Calculated properties

With DFT-PBE, we obtain for CuAu-ordered GaAlAs2 (P-4m2) (-0.5% biaxial strain in the (001) plane) an ε<sub>⊥</sub> (normal to the (001) plane) of 0.451 %.